| Compound | Symmetry | System | Theory | E_surf [J m⁻²] |
|---|---|---|---|---|
| Li5NBr2 | Immm | (010) surface, 12.0 Å film | GGA-PBEsol | 0.38 |